DFT results

According to r2SCAN meta-GGA, an O atom (bonded to 4 In; 2.47 Å from the defect) at an O vacancy (charge +2; the missing O was bonded to 3 In; nearest metals In at 2.5 Å, In at 2.5 Å, In at 2.5 Å, In at 3.3 Å and Zn at 3.4 Å) in amorphous In-Ga-Zn-O (In:Ga:Zn = 2:1:2) (remark: not checked against measurements; a learned potential made the glass; includes a lasting rearrangement of the glass; without the cell's charged background, about 0.2 eV higher per unit of positive charge; with the core hole its sign may differ) has an O 1s binding energy shift without final-state effects, relative to the O average in the defect-free film of 0.43 eV and an initial-state O 1s core-level binding energy shift relative to the same atom in the defect-free structure of 0.25 eV.

At the r2SCAN on HSE06 geometries level, the O_i–Ti_In complex in bixbyite In2O3 (No. 206) (charge 0, spin 1/2, on the In site with 6 O at a mean 2.19 Å, about C1 symmetry, nucleus: In with 6 O at 2.13 to 2.21 Å, 2.15 Å from the atom with the most spin) (remark: this charge is never the stable one) shows a NQCC of ¹¹⁵In of 177 MHz and a N↑ − N↓ in the atom's Voronoi cell of -0.004 electrons.

At the ωB97M-V/SMD//B3LYP-D4 with 12 explicit outer waters and a learned potential's vibrations level, the aqueous conversion of [Pb(C2O4)(H2O)3] (square pyramidal, singlet, ligand bound by 2 carboxyl O) to [Pb(C2O4)(H2O)4] (octahedral, singlet, ligand bound by 2 carboxyl O) (balanced by liquid water; ligand, in any protonation state: oxalate) (remark: not checked against measurements; unsure by about 10 kJ/mol) shows a standard-state Gibbs free energy change (25 °C) of 11.0 kJ mol⁻¹.

At the optB88-vdW//rev-vdW-DF2 level, F-precovered Ir(111) (11.6 F per nm²) with adsorbed OH (simulation cell of 1.03 nm² in the surface plane) (remark: the same calculation in rev-vdW-DF2 missed its lab check on clean surfaces) shows a formation energy referenced to gas-phase H2O and H2 of -0.28 eV and an adsorption energy relative to that on the clean surface (positive = destabilized) of -0.45 eV.